Relaxed structures from a DFT study of a free-standing (-111) film of 6 cation layers cut from monoclinic (P21/c) ZrO2; bare, doped with 2 Sc for Zr and 1 O vacancy per 44 Å² cell

They can include metastable forms, forms that only their symmetry keeps from distorting, and reference structures, such as a clean host or a free molecule. Many lattices were held, and may come from another functional. Learned potentials proposed many of the starting structures, and made any amorphous part.

A film (47 O, 2 Sc and 22 Zr atoms), relaxed in r2SCAN+rVV10:
71
Lattice="6.7597 0 0 3.2553 6.5656 0 0 0 31.8" pbc="T T F"
O 8.549 4.445 6.998
O 5.56 3.579 7.436
O 0.286 0.223 7.538
O 3.39 2.412 7.913
Zr 3.558 4.539 7.885
O 4.022 0.028 8.151
Zr 5.4 1.626 8.157
Zr 2.071 0.914 8.433
Zr 7.176 4.527 8.423
O 7.367 2.364 8.949
O 5.17 5.488 9.146
O 2.366 4.642 9.495
O 5.147 1.919 10.128
O 2.359 1.189 10.513
O 6.919 4.318 10.734
Zr 7.127 2.123 11.063
O 0.171 0.068 11.198
Zr 5.396 5.693 11.295
Zr 8.873 5.068 11.489
O 4.08 4.149 11.623
Zr 3.859 2.121 11.759
O 7.363 6.485 12.071
O 1.888 3.027 12.269
O 5.809 2.249 12.636
O 5.175 6.14 13.324
O 9.114 5.326 13.702
O 3.632 1.899 13.903
Zr 7.125 6.247 14.224
O 6.921 4.208 14.356
Zr 2.123 3.314 14.494
Zr 5.613 2.643 14.65
O 7.572 1.747 14.77
Zr 3.869 6.274 14.903
O 4.112 4.06 15.24
O 5.383 0.628 15.434
O 5.826 6.391 15.817
O 1.915 3.717 16.489
O 5.866 2.913 16.871
O 3.635 6.053 17.064
Zr 3.885 3.842 17.39
O 3.68 1.801 17.557
Zr 5.635 0.898 17.657
Zr 2.367 0.223 17.822
O 7.58 5.899 17.934
Zr 7.363 3.865 18.082
O 0.863 1.645 18.411
O 5.388 4.784 18.609
O 2.569 3.996 18.956
O 5.458 1.248 19.685
O 2.601 0.504 20.057
O 7.143 3.618 20.235
Zr 7.394 1.415 20.551
O 3.697 5.954 20.794
Zr 5.64 5.044 20.901
Zr 2.367 4.376 20.952
O 4.321 3.456 21.058
Zr 4.126 1.421 21.262
O 7.635 5.794 21.516
O 2.127 2.344 21.797
O 6.125 1.661 22.207
O 5.504 5.329 22.937
O 2.554 4.576 23.083
O 3.893 1.163 23.35
Sc 7.512 5.53 23.614
Zr 2.388 2.567 23.907
Zr 5.863 1.899 24.174
Sc 3.951 5.474 24.218
O 7.258 3.523 24.324
O 1.163 1.015 24.443
O 4.158 3.341 24.785
O 8.904 6.498 24.802

A film (47 O, 2 Sc and 22 Zr atoms), relaxed in r2SCAN+rVV10:
71
Lattice="6.7597 0 0 3.2553 6.5656 0 0 0 31.9" pbc="T T F"
O 8.551 4.437 7.022
O 5.564 3.572 7.459
O 0.292 0.215 7.556
O 3.394 2.404 7.933
Zr 3.56 4.531 7.906
O 4.026 0.021 8.177
Zr 5.405 1.618 8.176
Zr 2.076 0.906 8.456
Zr 7.179 4.521 8.45
O 7.371 2.355 8.971
O 5.173 5.48 9.168
O 2.37 4.636 9.517
O 5.151 1.908 10.149
O 2.363 1.179 10.536
O 6.923 4.308 10.756
Zr 7.131 2.113 11.084
O 0.175 0.059 11.223
Zr 5.399 5.682 11.317
Zr 8.878 5.057 11.512
O 4.084 4.138 11.642
Zr 3.864 2.109 11.783
O 7.367 6.473 12.095
O 1.892 3.015 12.292
O 5.814 2.241 12.658
O 5.179 6.119 13.348
O 9.119 5.31 13.725
O 3.637 1.883 13.926
Zr 7.128 6.23 14.249
O 6.927 4.192 14.389
Zr 2.128 3.298 14.515
Zr 5.62 2.621 14.674
O 7.577 1.728 14.785
Zr 3.873 6.258 14.93
O 4.119 4.042 15.263
O 5.387 0.609 15.458
O 5.828 6.379 15.842
O 1.923 3.685 16.511
O 5.871 2.887 16.896
O 3.639 6.032 17.09
Zr 3.893 3.818 17.406
O 3.683 1.779 17.588
Zr 5.635 0.873 17.694
Zr 2.369 0.204 17.848
O 7.58 5.871 17.95
Zr 7.37 3.838 18.102
O 0.865 1.62 18.448
O 5.389 4.759 18.632
O 2.575 3.98 18.969
O 5.452 1.213 19.718
O 2.613 0.46 20.079
O 7.147 3.6 20.251
Zr 7.396 1.386 20.592
O 3.699 5.926 20.829
Zr 5.638 5.018 20.893
Zr 2.38 4.319 20.966
O 4.329 3.437 21.057
Zr 4.117 1.414 21.304
O 7.644 5.752 21.556
O 2.142 2.318 21.791
O 6.107 1.669 22.226
O 5.522 5.314 22.953
O 2.564 4.556 23.102
O 3.898 1.093 23.383
Zr 7.534 5.475 23.655
Sc 2.399 2.489 23.927
Zr 5.877 1.901 24.207
Sc 3.967 5.413 24.256
O 1.099 0.984 24.439
O 7.241 3.551 24.358
O 4.27 3.331 24.751
O 8.86 6.428 24.878

A film (47 O, 2 Sc and 22 Zr atoms), relaxed in r2SCAN+rVV10:
71
Lattice="6.7597 0 0 3.2553 6.5656 0 0 0 31.9" pbc="T T F"
O 8.564 4.416 7.016
O 0.306 0.189 7.548
O 5.578 3.548 7.452
O 3.408 2.373 7.908
Zr 3.574 4.502 7.898
Zr 5.421 1.591 8.166
O 7.299 6.561 8.182
Zr 2.09 0.882 8.447
Zr 7.192 4.495 8.443
O 7.385 2.331 8.961
O 5.187 5.456 9.16
O 2.388 4.596 9.512
O 5.164 1.896 10.137
O 2.376 1.159 10.526
O 6.936 4.286 10.748
Zr 7.145 2.091 11.074
O 0.187 0.035 11.201
Zr 5.413 5.661 11.308
Zr 8.89 5.038 11.504
O 4.1 4.12 11.649
Zr 3.878 2.089 11.773
O 7.379 6.454 12.083
O 1.906 2.995 12.282
O 5.829 2.207 12.649
O 5.19 6.124 13.338
O 9.131 5.301 13.714
O 3.651 1.869 13.918
Zr 7.14 6.219 14.241
O 6.937 4.178 14.355
Zr 2.141 3.287 14.502
Zr 5.633 2.611 14.661
O 7.593 1.721 14.794
Zr 3.886 6.247 14.919
O 4.13 4.033 15.244
O 5.401 0.599 15.448
O 5.844 6.348 15.839
O 1.928 3.713 16.492
O 5.881 2.892 16.878
O 3.65 6.028 17.083
Zr 3.906 3.818 17.387
O 3.692 1.774 17.543
Zr 5.648 0.873 17.676
Zr 2.378 0.209 17.846
O 7.597 5.877 17.976
Zr 7.377 3.837 18.085
O 0.872 1.626 18.424
O 5.4 4.758 18.622
O 2.587 3.942 18.951
O 5.457 1.257 19.695
O 2.622 0.489 20.08
O 7.158 3.616 20.246
Zr 7.394 1.404 20.59
O 3.702 5.929 20.749
Zr 2.386 4.348 20.928
Zr 5.642 5.04 20.886
O 4.336 3.458 21.073
Zr 4.16 1.432 21.298
O 7.637 5.776 21.544
O 2.152 2.341 21.806
O 6.138 1.597 22.21
O 2.553 4.59 23.049
O 5.501 5.332 22.955
O 3.898 1.144 23.395
Zr 7.521 5.512 23.638
Zr 2.393 2.552 23.948
Sc 5.962 1.83 24.194
O 7.266 3.568 24.33
Sc 3.922 5.443 24.282
O 1.168 1.001 24.496
O 8.878 6.405 24.847
O 3.973 3.447 24.884

A film (47 O, 2 Sc and 22 Zr atoms), relaxed in r2SCAN+rVV10:
71
Lattice="6.7597 0 0 3.2553 6.5656 0 0 0 32.2" pbc="T T F"
O 8.58 4.425 7.008
O 5.594 3.552 7.441
O 0.32 0.192 7.544
O 3.424 2.372 7.888
Zr 3.591 4.504 7.89
Zr 5.438 1.595 8.16
O 7.319 6.564 8.193
Zr 2.106 0.887 8.438
Zr 7.209 4.496 8.435
O 7.401 2.335 8.951
O 5.202 5.459 9.15
O 2.409 4.583 9.506
O 5.179 1.915 10.128
O 2.391 1.169 10.516
O 6.953 4.292 10.738
Zr 7.162 2.098 11.066
O 0.2 0.041 11.177
Zr 5.43 5.67 11.294
Zr 8.906 5.047 11.492
O 4.12 4.131 11.652
Zr 3.893 2.099 11.761
O 7.394 6.465 12.064
O 1.922 3.004 12.275
O 5.848 2.203 12.641
O 5.202 6.159 13.316
O 9.146 5.317 13.697
O 3.664 1.886 13.906
Zr 7.156 6.236 14.222
O 6.952 4.191 14.319
Zr 2.157 3.304 14.49
Zr 5.644 2.637 14.647
O 7.613 1.744 14.812
Zr 3.902 6.263 14.896
O 4.138 4.055 15.225
O 5.415 0.618 15.421
O 5.864 6.333 15.815
O 1.941 3.772 16.486
O 5.893 2.926 16.855
O 3.661 6.068 17.063
Zr 3.91 3.849 17.385
O 3.691 1.799 17.466
Zr 5.653 0.907 17.636
Zr 2.38 0.245 17.816
O 7.609 5.913 18.002
Zr 7.387 3.871 18.061
O 0.873 1.674 18.4
O 5.4 4.781 18.583
O 2.657 3.964 19.004
O 5.462 1.341 19.634
O 2.565 0.539 19.988
O 7.148 3.675 20.188
Zr 7.383 1.475 20.525
Sc 5.722 5.197 20.71
O 3.69 5.954 20.769
Zr 8.989 4.552 20.937
Sc 4.131 1.272 21.185
O 7.565 5.854 21.519
O 2.413 2.538 21.584
O 5.953 1.996 22.014
O 5.454 5.073 22.718
O 2.51 4.608 23.051
O 3.869 1.101 23.303
O 1.058 1.017 23.694
Zr 2.43 2.604 23.714
Zr 7.296 5.54 23.846
Zr 5.829 1.92 24.003
Zr 4.169 5.542 24.211
O 7.319 3.44 24.335
O 4.178 3.302 24.63
O 8.992 6.542 24.763
O 5.875 5.773 25.192

A film (47 O, 2 Sc and 22 Zr atoms), relaxed in r2SCAN+rVV10:
71
Lattice="6.7597 0 0 3.2553 6.5656 0 0 0 32.2" pbc="T T F"
O 8.57 4.398 7.017
O 5.585 3.526 7.452
O 0.31 0.168 7.555
O 3.414 2.348 7.901
Zr 3.581 4.48 7.899
Zr 5.428 1.57 8.173
O 7.309 6.54 8.201
Zr 2.096 0.863 8.449
Zr 7.199 4.472 8.444
O 7.391 2.31 8.963
O 5.193 5.434 9.16
O 2.398 4.561 9.514
O 5.171 1.888 10.142
O 2.383 1.143 10.527
O 6.944 4.266 10.749
Zr 7.151 2.072 11.08
O 0.191 0.015 11.189
Zr 5.42 5.645 11.304
Zr 8.897 5.019 11.5
O 4.11 4.104 11.657
Zr 3.886 2.073 11.774
O 7.387 6.437 12.075
O 1.914 2.978 12.287
O 5.839 2.18 12.658
O 5.194 6.126 13.326
O 9.137 5.286 13.706
O 3.655 1.855 13.918
Zr 7.15 6.206 14.229
O 6.945 4.162 14.34
Zr 2.15 3.271 14.499
Zr 5.635 2.607 14.672
O 7.605 1.712 14.823
Zr 3.889 6.231 14.905
O 4.129 4.024 15.242
O 5.405 0.585 15.436
O 5.852 6.31 15.819
O 1.934 3.725 16.497
O 5.891 2.891 16.89
O 3.655 6.04 17.072
Zr 3.882 3.816 17.418
O 3.684 1.765 17.485
Zr 5.65 0.876 17.666
Zr 2.374 0.218 17.8
O 7.585 5.88 17.996
Zr 7.412 3.834 18.09
O 0.876 1.628 18.441
O 5.383 4.753 18.619
O 2.633 3.944 19.01
O 5.458 1.291 19.663
O 2.587 0.486 20.002
O 7.113 3.633 20.213
Zr 7.373 1.431 20.573
Zr 5.725 5.149 20.743
O 3.724 5.916 20.819
Sc 8.981 4.501 20.962
Sc 4.133 1.252 21.224
O 7.537 5.82 21.545
O 2.402 2.483 21.595
O 5.925 1.998 22.034
O 5.439 4.966 22.733
O 2.475 4.577 23.085
O 3.866 1.053 23.335
O 1.031 0.959 23.651
Zr 2.407 2.573 23.699
Zr 7.314 5.502 23.862
Zr 5.814 1.89 24.029
Zr 4.129 5.502 24.233
O 7.303 3.387 24.37
O 4.164 3.267 24.632
O 8.986 6.507 24.808
O 5.851 5.73 25.183

A film (47 O, 2 Sc and 22 Zr atoms), relaxed in r2SCAN+rVV10:
71
Lattice="6.7597 0 0 3.2553 6.5656 0 0 0 32.2" pbc="T T F"
O 8.532 4.449 7.012
O 5.546 3.579 7.448
O 0.272 0.221 7.551
O 3.376 2.404 7.904
Zr 3.543 4.535 7.894
O 4.014 0.027 8.19
Zr 5.388 1.624 8.171
Zr 2.058 0.916 8.446
Zr 7.161 4.523 8.439
O 7.353 2.363 8.962
O 5.155 5.487 9.156
O 2.359 4.622 9.509
O 5.133 1.935 10.141
O 2.346 1.194 10.525
O 6.907 4.317 10.746
Zr 7.115 2.125 11.079
O 0.156 0.068 11.195
Zr 5.384 5.694 11.299
Zr 8.863 5.068 11.498
O 4.073 4.153 11.648
Zr 3.847 2.123 11.775
O 7.352 6.487 12.072
O 1.877 3.028 12.287
O 5.801 2.235 12.656
O 5.163 6.166 13.324
O 9.101 5.335 13.708
O 3.619 1.902 13.919
Zr 7.116 6.253 14.225
O 6.911 4.209 14.342
Zr 2.111 3.32 14.513
Zr 5.599 2.659 14.67
O 7.568 1.756 14.819
Zr 3.86 6.274 14.901
O 4.094 4.07 15.242
O 5.37 0.633 15.441
O 5.823 6.352 15.818
O 1.897 3.77 16.51
O 5.858 2.934 16.886
O 3.62 6.079 17.063
Zr 3.854 3.856 17.422
O 3.651 1.802 17.477
Zr 5.617 0.917 17.631
Zr 2.34 0.246 17.803
O 7.573 5.932 18.016
Zr 7.363 3.884 18.118
O 0.824 1.659 18.434
O 5.362 4.804 18.6
O 2.616 3.968 19.024
O 5.397 1.407 19.658
O 2.55 0.552 19.988
O 7.099 3.678 20.224
Zr 7.371 1.489 20.551
Sc 5.661 5.182 20.718
O 3.651 6.017 20.808
Sc 8.953 4.57 20.943
Zr 4.085 1.28 21.212
O 7.507 5.885 21.541
O 2.402 2.529 21.61
O 5.891 2.027 22.05
O 5.422 5.05 22.733
O 2.423 4.615 23.087
O 3.826 1.118 23.331
O 1.004 1.039 23.68
Zr 2.37 2.647 23.745
Zr 7.25 5.526 23.856
Zr 5.786 1.938 24.06
Zr 4.112 5.564 24.192
O 7.267 3.443 24.419
O 4.128 3.313 24.652
O 5.688 0.004 24.788
O 5.811 5.79 25.188

A film (47 O, 2 Sc and 22 Zr atoms), relaxed in r2SCAN+rVV10:
71
Lattice="6.7597 0 0 3.2553 6.5656 0 0 0 31.9" pbc="T T F"
O 8.568 4.463 7.014
O 5.579 3.61 7.456
O 0.307 0.266 7.55
Zr 3.573 4.578 7.902
O 3.411 2.463 7.982
O 4.026 0.067 8.123
Zr 5.42 1.658 8.177
Zr 7.192 4.569 8.439
Zr 2.09 0.95 8.454
O 7.389 2.401 8.979
O 5.189 5.526 9.162
O 2.37 4.742 9.501
O 5.178 1.898 10.155
O 2.381 1.206 10.54
O 6.943 4.35 10.749
Zr 7.147 2.149 11.09
O 0.203 0.104 11.293
Zr 5.421 5.716 11.315
Zr 8.898 5.086 11.511
O 4.087 4.166 11.567
Zr 3.885 2.149 11.786
O 7.392 6.505 12.114
O 1.911 3.053 12.294
O 5.822 2.356 12.651
O 5.221 6.031 13.363
O 9.142 5.305 13.741
O 3.664 1.905 13.919
Zr 7.154 6.243 14.253
Zr 2.155 3.3 14.543
O 6.972 4.222 14.534
O 7.577 1.726 14.682
Zr 5.645 2.641 14.69
Zr 3.909 6.263 14.93
O 4.137 4.039 15.313
O 5.415 0.626 15.463
O 5.838 6.544 15.815
O 1.988 3.48 16.574
O 5.875 2.834 16.924
O 3.684 5.996 17.072
Zr 3.895 3.777 17.48
Zr 5.679 0.825 17.666
O 7.569 5.817 17.748
Zr 2.4 0.148 17.853
O 3.753 1.762 17.917
Zr 7.424 3.811 18.15
O 0.875 1.574 18.452
O 5.433 4.715 18.66
O 2.569 4.182 19.012
O 5.59 0.76 19.745
O 2.525 0.317 20.061
O 7.198 3.461 20.254
Zr 0.682 1.289 20.591
Sc 5.666 4.796 20.841
O 4.231 3.335 20.921
Sc 2.317 4.227 21.036
Zr 4.127 1.341 21.071
O 7.523 5.773 21.622
O 3.919 5.834 21.73
O 2.124 2.161 21.843
O 6.133 1.731 22.086
O 5.859 4.32 23.135
O 4.013 1.23 23.19
O 8.887 4.3 23.243
Zr 7.367 5.764 23.606
Zr 3.969 5.354 23.752
Zr 2.363 2.311 23.916
Zr 5.714 2.303 23.93
O 5.915 0.034 24.412
O 2.196 0.066 24.364
O 4.005 3.342 24.701
O 7.416 2.538 24.886

A film (47 O, 2 Sc and 22 Zr atoms), relaxed in r2SCAN+rVV10:
71
Lattice="6.7597 0 0 3.2553 6.5656 0 0 0 32" pbc="T T F"
O 8.573 4.452 6.98
O 5.578 3.608 7.419
O 0.307 0.268 7.516
Zr 3.573 4.582 7.873
O 4.015 0.071 8.04
O 3.413 2.477 7.995
Zr 5.418 1.66 8.142
Zr 2.09 0.947 8.419
Zr 7.192 4.575 8.398
O 7.389 2.404 8.946
O 5.193 5.529 9.128
O 9.117 4.782 9.462
O 5.185 1.867 10.123
O 2.382 1.196 10.508
O 6.942 4.348 10.714
Zr 7.149 2.145 11.053
O 0.209 0.103 11.286
Zr 5.421 5.711 11.293
O 4.081 4.157 11.505
Zr 8.898 5.085 11.476
Zr 3.887 2.143 11.746
O 7.393 6.497 12.091
O 1.913 3.051 12.255
O 5.819 2.375 12.609
O 5.225 5.989 13.342
O 9.144 5.284 13.71
O 3.668 1.894 13.877
Zr 7.157 6.227 14.231
Zr 2.158 3.284 14.495
O 7.577 1.708 14.604
O 6.978 4.209 14.55
Zr 5.65 2.608 14.65
Zr 3.9 6.258 14.906
O 4.149 4.021 15.287
O 5.419 0.612 15.428
O 2.58 0.006 15.782
O 2.01 3.416 16.529
O 5.869 2.78 16.889
O 3.683 5.983 17.04
Zr 3.921 3.747 17.418
Zr 5.707 0.796 17.738
O 7.581 5.812 17.713
Zr 2.397 0.159 17.813
O 3.779 1.758 18.008
Zr 7.404 3.777 18.051
O 0.917 1.583 18.416
O 5.452 4.712 18.544
O 2.547 4.228 18.912
O 5.67 0.773 19.81
O 2.511 0.203 20.023
O 7.175 3.502 20.178
Sc 0.75 1.268 20.561
O 4.325 3.372 20.606
Sc 4.028 1.378 20.782
Zr 5.687 4.805 20.823
Zr 2.381 4.272 20.925
O 3.83 5.834 21.41
O 2.23 2.337 21.527
O 7.523 5.582 21.742
O 4.308 1.636 22.735
O 7.235 1.348 22.935
O 5.52 4.339 23.003
O 2.571 4.333 23.153
Zr 3.896 5.949 23.491
Zr 2.458 2.249 23.687
Zr 7.38 5.293 23.771
Zr 5.619 2.289 24.076
O 2.477 0.101 24.211
O 5.667 0.015 24.509
O 7.403 3.398 24.601
O 3.927 2.679 25.02

A film (47 O, 2 Sc and 22 Zr atoms), relaxed in r2SCAN+rVV10:
71
Lattice="6.7597 0 0 3.2553 6.5656 0 0 0 32.3" pbc="T T F"
O 8.58 4.437 6.989
O 5.586 3.59 7.43
O 0.322 0.22 7.535
O 3.423 2.421 7.935
Zr 3.589 4.549 7.868
O 4.044 0.03 8.121
Zr 5.425 1.631 8.155
Zr 2.103 0.913 8.439
Zr 7.2 4.533 8.415
O 7.395 2.368 8.939
O 5.2 5.495 9.167
O 2.394 4.673 9.473
O 5.182 1.891 10.125
O 2.381 1.189 10.517
O 6.941 4.312 10.721
Zr 7.152 2.123 11.054
O 0.222 0.067 11.266
Zr 5.428 5.699 11.324
Zr 8.899 5.051 11.454
O 4.115 4.147 11.607
Zr 3.884 2.122 11.773
O 7.399 6.481 12.018
O 1.909 3.03 12.25
O 5.845 2.265 12.632
O 5.266 6.112 13.445
O 9.127 5.289 13.628
O 3.652 1.891 13.887
Sc 7.254 6.245 14.059
O 6.95 4.234 14.447
Zr 2.119 3.286 14.498
Zr 5.639 2.662 14.643
O 0.866 1.697 14.766
Zr 3.762 6.229 14.793
O 4.127 4.069 15.211
O 5.386 0.613 15.371
O 1.963 3.679 16.486
O 5.872 2.884 16.843
O 3.905 6.12 16.864
Zr 3.897 3.841 17.384
O 3.685 1.802 17.528
Zr 5.619 0.872 17.581
O 7.483 5.882 17.6
Sc 2.385 0.272 18.003
Zr 7.366 3.872 18.053
O 7.567 1.635 18.426
O 5.394 4.748 18.622
O 2.541 4.159 18.921
O 5.395 1.099 19.634
O 2.571 0.456 20.043
O 7.147 3.584 20.205
Zr 7.343 1.369 20.516
Zr 5.607 4.97 20.809
O 3.668 5.92 20.796
O 4.273 3.395 20.988
Zr 2.327 4.364 20.999
Zr 4.101 1.355 21.237
O 7.557 5.725 21.576
O 2.107 2.3 21.771
O 6.048 1.651 22.146
O 5.384 5.259 22.832
O 2.542 4.532 23.155
O 3.854 1.089 23.34
Zr 2.388 2.545 23.857
Zr 7.3 5.484 23.891
Zr 5.82 1.836 24.136
O 7.227 3.422 24.247
O 1.064 1.014 24.268
Zr 4.162 5.475 24.411
O 4.173 3.225 24.763
O 8.918 6.455 24.864
O 5.919 5.614 25.311

A film (47 O, 2 Sc and 22 Zr atoms), relaxed in r2SCAN+rVV10:
71
Lattice="6.7597 0 0 3.2553 6.5656 0 0 0 32.2" pbc="T T F"
O 8.547 4.469 6.975
O 5.565 3.587 7.411
O 0.285 0.23 7.513
O 3.393 2.402 7.837
Zr 3.56 4.537 7.858
Zr 5.408 1.633 8.132
O 4.04 0.036 8.188
Zr 2.073 0.923 8.402
Zr 7.18 4.531 8.405
O 7.37 2.371 8.917
O 5.167 5.494 9.11
O 2.387 4.59 9.478
O 5.146 1.974 10.104
O 2.363 1.208 10.479
O 6.921 4.341 10.708
Zr 7.135 2.139 11.033
O 0.164 0.076 11.118
Zr 5.39 5.712 11.258
Zr 8.872 5.083 11.467
Zr 3.852 2.138 11.727
O 4.092 4.168 11.656
O 7.362 6.515 12.035
O 1.879 3.031 12.238
O 5.862 2.237 12.641
O 5.179 6.213 13.269
O 9.071 5.361 13.639
O 3.617 1.945 13.857
Zr 7.109 6.296 14.161
Sc 2.189 3.479 14.369
O 6.926 4.182 14.381
Zr 5.484 2.761 14.592
Sc 3.876 6.127 14.841
O 5.638 0.792 15.247
O 4.081 4.12 15.179
O 2.491 0.116 15.668
O 1.917 3.483 16.388
O 5.844 2.903 16.766
O 3.628 5.993 16.996
Zr 3.829 3.803 17.331
Zr 5.652 0.866 17.537
O 3.714 1.771 17.57
O 7.564 5.843 17.586
Zr 2.352 0.197 17.696
Zr 7.381 3.826 17.955
O 0.851 1.608 18.312
O 5.411 4.76 18.502
O 2.532 4.046 18.874
O 5.459 1.104 19.579
O 2.605 0.438 19.939
O 7.141 3.549 20.121
Zr 7.39 1.343 20.446
Zr 5.634 4.962 20.719
O 3.688 5.888 20.683
O 4.308 3.379 20.918
Zr 2.346 4.34 20.928
Zr 4.13 1.338 21.142
O 7.587 5.703 21.487
O 2.135 2.281 21.696
O 6.095 1.601 22.075
O 5.407 5.281 22.738
O 2.579 4.518 23.074
O 3.887 1.078 23.252
Zr 2.425 2.527 23.781
Zr 7.336 5.474 23.801
Zr 5.856 1.82 24.055
O 7.254 3.41 24.134
O 1.104 1.009 24.233
Zr 4.199 5.462 24.331
O 4.209 3.212 24.682
O 8.951 6.437 24.78
O 5.96 5.587 25.225

A film (47 O, 2 Sc and 22 Zr atoms), relaxed in r2SCAN+rVV10:
71
Lattice="6.7597 0 0 3.2553 6.5656 0 0 0 32.3" pbc="T T F"
O 8.515 4.493 7.022
O 5.531 3.609 7.456
O 0.253 0.258 7.569
O 3.36 2.43 7.904
Zr 3.529 4.562 7.902
O 4.006 0.061 8.238
Zr 5.38 1.654 8.18
Zr 2.041 0.952 8.473
Zr 7.142 4.556 8.45
O 7.335 2.4 8.976
O 5.133 5.517 9.165
O 2.347 4.626 9.517
O 5.115 1.983 10.155
O 2.334 1.231 10.552
O 6.89 4.371 10.757
Zr 7.083 2.163 11.104
O 0.131 0.1 11.17
Zr 5.361 5.737 11.326
Zr 8.84 5.116 11.486
O 4.041 4.194 11.686
Zr 3.853 2.16 11.79
O 7.341 6.53 12.112
O 1.837 3.062 12.311
O 5.815 2.274 12.687
O 5.146 6.224 13.33
O 9.071 5.366 13.687
O 3.557 1.965 13.915
Zr 7.077 6.321 14.241
Zr 2.166 3.489 14.436
O 6.934 4.211 14.47
Sc 5.45 2.767 14.653
Sc 3.85 6.169 14.918
O 4.032 4.143 15.24
O 5.584 0.786 15.303
O 2.438 0.194 15.719
O 1.887 3.428 16.44
O 5.804 2.917 16.842
O 3.607 5.999 17.059
Zr 3.834 3.81 17.39
Zr 5.618 0.883 17.558
O 7.521 5.839 17.585
O 3.681 1.784 17.66
Zr 2.323 0.212 17.757
Zr 7.331 3.834 18.022
O 0.818 1.619 18.365
O 5.382 4.775 18.565
O 2.494 4.072 18.913
O 5.429 1.082 19.625
O 2.57 0.436 19.992
O 7.105 3.554 20.165
Zr 7.351 1.341 20.493
Zr 5.602 4.968 20.782
O 3.661 5.892 20.759
O 4.273 3.379 20.947
Zr 2.315 4.341 20.97
Zr 4.101 1.34 21.184
O 7.552 5.701 21.54
O 2.102 2.287 21.738
O 6.056 1.619 22.119
O 5.378 5.255 22.798
O 2.542 4.517 23.125
O 3.853 1.075 23.296
Zr 2.389 2.527 23.824
Zr 7.3 5.47 23.857
Zr 5.819 1.819 24.102
O 1.065 1 24.25
O 7.224 3.407 24.204
Zr 4.16 5.46 24.383
O 4.173 3.208 24.731
O 8.915 6.438 24.833
O 5.92 5.594 25.278
